First-principles data

DFT-PBEsol gives WMo2TaO8 (P2/m) (+1.12% shear strain between [100] and [001]) a density of states within about 0.4 eV of the Fermi energy of 0.416 states/eV per atom, a strain energy of 1.340 meV/atom and a shear stress σs of 3.523 GPa.